{"formula": "TaPt2", "sg": "Cmcm, No. 63", "case": "r2SCAN structure, axes c < b < a", "xc": "DFT-r2SCAN", "(ρ₀λ)_a, constant mean free path [×10⁻¹⁶ Ω m²]": 18.8, "b-axis ρ₀λ figure of merit in the constant-mean-free-path approximation [×10⁻¹⁶ Ω m²]": 15.8, "product of bulk resistivity and electron mean free path for current along c, with constant mean free path [×10⁻¹⁶ Ω m²]": 13.7, "ρλ product (constant mean free path, from the direction-averaged conductivity) [×10⁻¹⁶ Ω m²]": 15.8}
{"formula": "an isolated pair of neutral Re and Hg atoms", "case": "lowest electronic state found, relative to the separate atoms", "xc": "scalar-relativistic CCSD(T)", "remark": "not checked against measurements", "interaction potential at an internuclear distance of 0.45 Å [eV]": 7882.1, "interaction potential at an internuclear distance of 1 Å [eV]": 336.9, "interaction potential at an internuclear distance of 1.1 Å [eV]": 213.3}